Computed values

Crystal, Symmetry, System, Theory, Result
RuAl2, I4/mmm, "+2.25% uniaxial strain along [001], other dimensions held", PBEsol, frequency of the lowest Γ-point optical mode (negative values denote imaginary frequencies) 236.6 cm^-1
AgCuGa2Se4, I-42m, -, PET-MAD-S 1.6+D3(BJ) (machine-learned potential), frequency of the lowest Γ-point optical mode (negative values denote imaginary frequencies) 48.66 cm^-1
K4H2ClBr, P2/m, biaxially strained by -1.5% in the (001) plane, PBEsol+D3, frequency of the lowest Γ-point optical mode (negative values denote imaginary frequencies) 53.16 cm^-1
HfTa2Nb2, C2/m, -, r2SCAN, frequency of the lowest Γ-point optical mode (negative values denote imaginary frequencies) 52.87 cm^-1
Cd4BeSeTe4, I-4m2, -, PBEsol, frequency of the lowest Γ-point optical mode (negative values denote imaginary frequencies) 28.17 cm^-1
AuNCO, Cmcm, -, PBEsol, frequency of the lowest Γ-point optical mode (negative values denote imaginary frequencies) 21.10 cm^-1; mean clamped-ion dielectric constant 5.454; orientationally averaged refractive index in the long-wavelength limit 2.335
1T-niobium diselenide, -, -, BEEF-vdW, frequency of the lowest Γ-point optical mode (negative values denote imaginary frequencies) 141.1 cm^-1
BaNiZnAl2, I4mm, -, PBEsol, frequency of the lowest Γ-point optical mode (negative values denote imaginary frequencies) 102.7 cm^-1
Ba2GaAl, R3m, biaxially strained by +1.5% in the (0001) plane, r2SCAN, frequency of the lowest Γ-point optical mode (negative values denote imaginary frequencies) 53.10 cm^-1
MgBePb2As4, I-4, -, r2SCAN, frequency of the lowest Γ-point optical mode (negative values denote imaginary frequencies) 52.52 cm^-1
anticotunnite lithium oxide, -, "ε_[100] = -0.8%, uniaxial", PBEsol, frequency of the lowest Γ-point optical mode (negative values denote imaginary frequencies) 159.2 cm^-1; isotropic average of the lattice thermal conductivity tensor at 300 K 4.391 W/mK; isotropic average of the lattice thermal conductivity tensor at 300 K in the absence of isotopic disorder 4.414 W/mK
In3GaTe2Se2, R3m, -, r2SCAN+D3(BJ), frequency of the lowest Γ-point optical mode (negative values denote imaginary frequencies) 17.22 cm^-1
Cd2OS, P3m1, -, PBEsol+D3(BJ), frequency of the lowest Γ-point optical mode (negative values denote imaginary frequencies) 32.02 cm^-1
Cs2OsO2Cl4, C2/m, -, SevenNet-l3i5+D3(BJ) (machine-learned potential), frequency of the lowest Γ-point optical mode (negative values denote imaginary frequencies) 19.89 cm^-1
L12 TiCo3, Pm-3m, -1.5% biaxial strain in the (001) plane, MACE-MPA-0 (machine-learned potential), frequency of the lowest Γ-point optical mode (negative values denote imaginary frequencies) 157.8 cm^-1
TaIr2Cu, I4/mmm, +0.8% biaxial strain in the (001) plane, PBEsol, frequency of the lowest Γ-point optical mode (negative values denote imaginary frequencies) 137.9 cm^-1
CaSnC4N4S4, C2, fixed CaPbC4N4S4 cell, PET-OMAD-S (machine-learned potential), frequency of the lowest Γ-point optical mode (negative values denote imaginary frequencies) 32.20 cm^-1
Mg2SeTe, P3m1, P = 6 GPa, r2SCAN, frequency of the lowest Γ-point optical mode (negative values denote imaginary frequencies) 39.57 cm^-1
Y2SeS, R3m, -, LDA, frequency of the lowest Γ-point optical mode (negative values denote imaginary frequencies) 149.7 cm^-1
Sr4Br3Cl5, Pm, +3.6% shear strain between [100] and [010], PBEsol, frequency of the lowest Γ-point optical mode (negative values denote imaginary frequencies) 29.02 cm^-1; mean clamped-ion dielectric constant 3.001; orientationally averaged refractive index in the long-wavelength limit 1.732
Ge3S2Se2Te2, P3m1, fixed Hf3S2Se2Te2 cell, r2SCAN+rVV10, frequency of the lowest Γ-point optical mode (negative values denote imaginary frequencies) 14.22 cm^-1
Nb2GaAl3, R-3m, at 6 GPa, MACE-MPA-0 (machine-learned potential), frequency of the lowest Γ-point optical mode (negative values denote imaginary frequencies) 77.98 cm^-1
LaZrNi2Ge2, P-3m1, -, HSE06, frequency of the lowest Γ-point optical mode (negative values denote imaginary frequencies) 47.60 cm^-1
ZrTaV2Ge2, P4mm, -, HSE06, frequency of the lowest Γ-point optical mode (negative values denote imaginary frequencies) 99.36 cm^-1